{"formula": "Cs₂SiH₂Br₄", "sg": "P4₂/mnm, tetragonal", "xc": "r²SCAN+rVV10", "magnetic moment per atom [μB per atom]": 0.0}
{"formula": "cesium potassium platinum phosphide (CsKPtP₂)", "sg": "Cmcm, orthorhombic", "xc": "r²SCANh", "calculated Eg (direct) [eV]": 1.88, "density [g/cm^3]": 4.99}
{"formula": "sodium silver tantalum sulfide (NaAg₂TaS₄)", "sg": "P4̄2m, tetragonal", "xc": "HSE06 hybrid DFT", "calculated band gap [eV]": 2.8}
{"formula": "calcium nickel phosphide (Ca₆NiP₄)", "sg": "P6₃mc, hexagonal", "xc": "r2SCAN meta-GGA", "density [g/cm^3]": 2.81, "formation energy with respect to competing phases [meV atom⁻¹]": 78, "cohesive energy (E_coh) [eV/atom]": 3.93}
{"formula": "K3Os2O7", "sg": "I4/mmm", "xc": "r2SCAN meta-GGA", "magnetic moment per atom [μB per atom]": 0.0}
{"formula": "arsenic trisulfide", "sg": "R3c, rhombohedral", "case": "start: r²SCAN", "xc": "G0W0@r²SCAN", "minimum direct band gap Eg (G0W0 on r2SCAN) [eV]": 2.73, "energy difference between the lowest direct and fundamental quasiparticle gaps (G₀W₀, r²SCAN starting point) [eV]": 0.11, "experiment": "As2S3 (phase not stated): smallest direct gap 2.9 eV (single crystal, optical absorption and reflectivity)"}
{"formula": "As₅N₂S₈Br₅", "sg": "P1, triclinic", "xc": "r²SCAN+D4", "magnetic moment per atom [μB per atom]": 0.0}
{"formula": "calcium molybdenum ruthenium boride (Ca₂MoRu₃B₄)", "sg": "P2/m, monoclinic", "xc": "r2SCAN meta-GGA", "volume per atom [Å³ per atom]": 14}